## face-centered cubic Ni, +1.5% uniaxial deformation along [111], cell otherwise fixed
DFT-LDA results
net spin moment: 0.58 μB per atom
experiment: unstrained Ni (fcc, Fm-3m): saturation moment per atom = 0.616 μB (ground state, T = 0)